Computed values

SnPN3 (space group Amm2, No. 38) by DFT-PBEsol => calculated VBM–CBM gap 1.37 eV
IGZO (space group R3m, No. 160), under biaxial strain of +1.5% in the (0001) plane by PET-OMAD-S+D3(BJ) (machine-learned potential) => average volume per atom 11.7 A^3/atom
Zr2SeTe3 (space group P-3m1), P-3m1 order with 20% unlike pairs by PBE+D3(BJ) => ρ 6.371 g/cc, avg. NN distance r_NN 2.834 Å, length of lattice vector a 3.819 Å, lattice parameter c 26.59 Å
BaMgTe2O7 (space group Ama2, No. 40), +3% [100] uniaxial strain, lateral dimensions fixed by DFT-r2SCAN => strain energy 8.433 meV/atom, longitudinal stress in uniaxial tension (+) or compression (−) 6.595 GPa